When the gas-phase reaction Rh(MeCp)(chd) → Rh(cyclo[CH2CHCHCHCHCH]) + MeCpH (MeCpH: 1-methylcyclopentadiene, chd: 1,3-cyclohexadiene) is calculated with optB88-vdW//PBE0-D3(BJ) (remark: not checked against measurements; a ground state's spin is unsure), the heat of reaction, ΔH, at 298 K is 326.7 kJ/mol.

When an In atom (bonded to 5 O; 3.91 Å from the defect) (the higher in coupling of 2 such) at an O vacancy (charge 0; the missing O was bonded to 2 In and 3 Zn; nearest metals Zn at 2.0 Å, In at 2.0 Å, Zn at 2.1 Å, In at 2.2 Å and Zn at 2.5 Å) in amorphous InZnO_x (In/Zn = 1/2) is calculated with HSE06 on r2SCAN geometries (remark: such values missed their lab check, which had only other elements; a learned potential made the glass; it may ionize in a larger cell), the C_Q(¹¹⁵In) is 182 MHz.

When a 6-atom Al nanocluster on the CH3-capped Si(111) surface, one CH3 per top Si atom (lowest-energy structure found, unreacted with the surface) is calculated with r2SCAN+rVV10 (remark: this method missed its lab check), the island binding energy per atom with respect to well-separated adatoms (> 0 if bound) is 1.93 eV, the energy per atom above the bulk-metal reference is 1.58 eV, the per-atom atomisation energy of the adsorbed cluster into gas-phase atoms, leaving the clean slab is 2.16 eV, the reaction energy for dissociation into adsorbed fragments of 4 and 2 atoms is 4.04 eV and the reaction energy for dissociation into adsorbed fragments of 3 and 3 atoms is 4.02 eV.

We ran scalar-relativistic LDA on an isolated pair of neutral Zn and Se atoms (lowest electronic state found, classical scattering by the repulsive part of the potential, by centre-of-mass energy) (remark: not checked against measurements) and found that its σ_MT(E = 100 eV) is 3.63 Å², its σ_MT(E = 300 eV) is 2.33 Å², its σ_MT(E = 1000 eV) is 1.32 Å² and its σ_MT(E = 3000 eV) is 0.677 Å².

We ran transition-state theory on HSE06-D3(BJ)//r2SCAN+rVV10 on the reaction O-H* + Ru(dmpd)2 → O-Ru(dmpd)* + Hdmpd (Ru(dmpd)2 = bis(2,4-dimethylpentadienyl)ruthenium) at a full inhibitor layer of acetic acid (bound by AcOH + OH* → C2H3O2* + H2O; 3.4 per nm²), less one molecule per cell, on amorphous SiO2 with 4.1 OH per 100 Å² of surface (supercell area 1.45 nm², p_gas = 10 Pa) (remark: not checked against measurements; a lower path may exist; a spectator ligand has slipped on or left its metal; an unconfirmed saddle; one patch of a glass that a learned potential made; the slab has a lower form; with estimated vibrations) and found that its log10 of the first-order rate constant for reaction of the adsorbed species, in s⁻¹, at 250 °C is -8.1.

When an O atom (bonded to 2 In, 1 Ga and 1 Zn at 1.97 to 2.21 Å) in amorphous In-Ga-Zn oxide (In:Ga:Zn = 10:1:1) (defect-free, quenched sample 2) is calculated with LAK on r2SCAN geometries (remark: such values missed their lab check; a learned potential made the glass), the oxygen-17 quadrupolar coupling C_Q is -2.93 MHz.

When *CH3C(CH)N + *O → *CH2C(CH)N + *OH on Mo(111) is calculated with harmonic transition-state theory on rev-vdW-DF2 (remark: this method missed its lab check on barriers), the log10 of the forward rate constant in s⁻¹ at 200 °C, per site at unit coverages is 1.3, the log10 of the forward rate constant in s⁻¹ at 300 °C, per site at unit coverages is 3.2, the log10 of the forward rate constant in s⁻¹ at 400 °C, per site at unit coverages is 4.6 and the log10 of the reverse rate constant in s⁻¹ at 300 °C, per site at unit coverages is 9.3.

We ran r2SCAN-D4//PBE0-D3(BJ) on the gas-phase reaction GaCl2(SMe) → GaCl2 + SMe (remark: not checked against measurements) and found that its bond dissociation enthalpy (BDE) at 298 K is 305.6 kJ/mol.

We ran rev-vdW-DF2 on gaseous Mo(C5H4tBu)2H2 (from the crystal with space group P-1, 2 formula units per primitive cell) and found that its dipole moment is 0.92 D and its mean Mo-C bond length is 2.296 Å.

When the gas-phase dissociative electron attachment e⁻ + HfF2(OH) → HfF(OH) + F⁻ is calculated with r2SCAN-D4//ωB97X-D3(BJ) (remark: not checked against measurements), the reaction threshold energy from thermochemistry at 0 K is 3.66 eV.

We ran r²SCAN on the Na interstitial defect in hydrogenated a-C with 36 at.% H (charge state 0, ground-state site in each structural model, averaged over models) (remark: this method missed its lab check; the glass is a bond-switching model; charge or spin leaves the guest in some cells) and found that its nearest-neighbour distance from Na is 2.35 Å.

We ran r2SCAN-D4//ωB97X-D3(BJ) on the exchange reaction IrCl3(g) + AlH3(g) → IrHCl2(g) + AlH2Cl(g) (remark: not checked against measurements; strong spin-orbit coupling is left out) and found that its reaction enthalpy ΔH_r (298 K) is -183.0 kJ/mol.

When the surface reaction PH3(ads) → PH2(ads) + H(ads) on the Mo/N-terminated (001) plane of β-Mo2N is calculated with rev-vdW-DF2 (remark: this method missed its lab check; the saddle is mainly another motion than the bond's breaking), the activation energy from the adsorbed reactant is 0.11 eV and the saddle-point energy with respect to the gaseous reactant is -1.16 eV.

When a single Ir adatom at a B step (with a triangular microfacet), with Sb in every second site of its edge, of Ir(111) is calculated with transition-state theory on PBEsol with r2SCAN+rVV10's prefactor (remark: the same calculation in r2SCAN+rVV10 missed its lab check on barriers; the adatom is metastable, as it's lower once it enters or rearranges the surface; the added element's arrangement is assumed), the hopping rate per path along the step edge, at its foot, at 25 °C is 0.0053 s⁻¹, the hopping rate per path along the step edge, at its foot, at 100 °C is 4.5 s⁻¹, the hopping rate per path along the step edge, at its foot, at 250 °C is 9700 s⁻¹ and the hopping rate per path along the step edge, at its foot, at 400 °C is 690000 s⁻¹.

We ran r²SCAN on polar orthorhombic (Pca21) Hf0.5Zr0.5O2 with Sm on 12.5% of the cation sites and compensating vacancies on 3.12% of the O sites (stress-free, one quasi-random Hf14Zr14Sm4O62 cell, single domain, axis 1 the long one and 3 along the polarization as counted from fluorite) (remark: not checked against measurements; the polar phase is strongly distorted; functionals disagree widely) and found that its stress-form piezoelectric constant (e33) is 0.06 C/m².

When Co incorporated on the Si sublattice (Co_Si) in 4H-SiC (P63mc, hexagonal) (Si_h site, net magnetic moment 3 μB at q = 0 and 4 μB at q = -1, not the lowest-energy form but a metastable one at q = 0) is calculated with HISS (remark: the spin is unsure; this method missed its lab check), the transition level ε(0/-) measured from the VBM is 0.99 eV and the transition level ε(0/-) measured down from the CBM is 2.69 eV.

When the gas-phase reaction Ru(tmm)(CO)2 + HOSiH2OSiH2OH → RuH(OSiH2OSiH2OH)(tmm)(CO)2 (second reactant: a molecular model of a pair of neighbouring silanols; surface modeled: silica; tmm: trimethylenemethane) is calculated with PBE0-D3(BJ)//ωB97X-D3(BJ) (remark: not checked against measurements; the saddle lies below the product; a proton relay through the neighboring OH wasn't searched, and can be far lower), the 298 K activation enthalpy for the singlet channel measured from the separated-reactant asymptote is 66.8 kJ/mol.

When [Ni(HO2)2(H2O)4]⁰(aq) (octahedral, triplet, ligand bound by 2 O, protonated at O ×2; ligand, in any protonation state: peroxide) is calculated with B3LYP-D4/C-PCM with no outer waters, the distance from the most positive H to its bonded O atom is 0.971 Å, the ZPVE is 346.8 kJ/mol and the coordination number of Ni is 6.

When an O–Sn defect pair (O_i–Sn_In) in InGaZnO4 (P2/m, monoclinic) (Ga and Zn ordered in rows, charge +1, on the In site with 6 O at 2.15 to 2.21 Å and the O site with 1 Ga at 1.94 Å and 3 In at 2.21 to 2.23 Å, atom: O with 1 O at 1.45 Å, 1 Ga at 1.91 Å and 1 In at 2.18 Å, part of the defect) is calculated with HSE06 ΔSCF on r2SCAN geometries (remark: such values missed their lab check), the O 1s BE shift referenced to the mean over O sites in the pristine host is 2.37 eV.

We ran HSE06 on interstitial hydrogen in amorphous indium gallium zinc oxide (In:Ga:Zn = 3:1:1) (structure 1, 168 atoms per cell, E_F = E_C, μ = ½E(H2)) (remark: a learned potential made the glass; not checked against measurements; includes a lasting rearrangement of the glass) and found that its formation energy of a hydroxyl with two nearby trapped electrons at the most stable site in charge state -1 is 0.03 eV.

When a single I_Si defect 1.5 Å beneath the Si-terminated IrSi(011) surface (b < a < c setting) is calculated with r2SCAN+rVV10 on rescaled rev-vdW-DF2 geometries (remark: the same calculation in rev-vdW-DF2 missed its lab check on pure metals; a whole plane shifted sideways, so it may depend on the slab's size; metastable, as the impurity lies over 1 eV lower away from the site; reference state: a whole plane shifted sideways, so it may depend on the slab's size), the energy change on moving the impurity to this site from an equivalent site 4.5 Å below the surface is 0.15 eV.

When the fcc Cu(111) / 4 atomic planes of fcc Ir(111) / fcc Cu(111) junction (bottom-up layer order, 13:12:13 surface meshes in the common cell, largest strain 2.1%, in-plane misorientation of close-packed rows 16° between layers 1 and 2 and 16° between layers 2 and 3, crystal axes of the two leads aligned) is calculated with RPBE (remark: the same calculation in r2SCAN missed its lab check; an idealized interface), the thermodynamic work of adhesion, Ir/upper Cu interface is 2.57 J m⁻².

When gaseous Si(SiCl3)Cl2 (name: dichloro(trichlorosilyl)silicon) is calculated with ωB97M-V//ωB97X-D3(BJ) (remark: not checked against measurements), the VIE is 8.46 eV, the VEA is 2.23 eV, the adiabatic electron affinity EA_ad is 3.23 eV and the anion VDE is 3.86 eV.

We ran r2SCAN+rVV10 on the reaction S(surface) + HCl(g) + 1/2 H2(g) → Cl(surface) + H2S(g) on ML-MoS2 with a substitutional Cl density of 1.4 nm⁻² on S sites (surface area of 1.40 nm² per cell) (remark: not checked against measurements) and found that its mean energy change of the reaction on going from zero to this coverage is 1.68 eV.